Si-O hydrolysis of Si(OH)3-OAl(OH)2(H2O)(aq) by H2O (Al silicate cluster), associative mechanism, in pure water, 3 extra water molecules treated explicitly by ωB97M-V/SMD//B3LYP-D4 (remark: this method missed its lab check; the metal has fewer neighbors than in many solids, so may react far more easily than its film; the metal may hold too few waters; forms with a further bridge, which can be much lower, were left out) -> continuum solvation contribution to ΔG‡ at 25 °C 6.9 kJ mol⁻¹, ZPE contribution to ΔG‡ at 25 °C -2.6 kJ mol⁻¹, thermal enthalpy part of the Gibbs energy barrier at 25 °C -0.6 kJ mol⁻¹, entropy term (-TΔS) of the free energy barrier at 25 °C 1.1 kJ mol⁻¹